We ran r²SCAN+rVV10 on layered hexagonal phase of AlN containing calcium at 16.7% and titanium at 16.7% of the cation sites, constrained to stay flat (clamped to the wurtzite phase's (0001) plane at +1% biaxial strain, one quasi-random Al32Ca8Ti8N48 cell) and found that its cell volume normalized per cation site is 20.98 Å^3, its c/a is 1.370 and its in-plane film stress, averaged over the two in-plane directions (tensile > 0) is -20.0 GPa.

When the reaction Si2Cl6* → 2 SiCl3* on Co/Si-terminated CoSi(100) precovered with 13.7 Si per nm² (1.17 nm² cell) is calculated with harmonic transition-state theory on optB88-vdW//rev-vdW-DF2 (remark: the same calculation in rev-vdW-DF2 missed its lab check on clean surfaces' barriers; the barrier may be too low, as DFT didn't follow the whole path; DFT didn't follow the whole path; may be too fast, as any rise to the separated fragments isn't counted), the log10 k_fwd (s⁻¹) at 200 °C is 7.1, the log10 k_fwd (s⁻¹) at 300 °C is 8.1, the log10 k_fwd (s⁻¹) at 400 °C is 8.7 and the common logarithm of the reaction probability per molecule striking the surface from the gas at 300 °C is -2.4.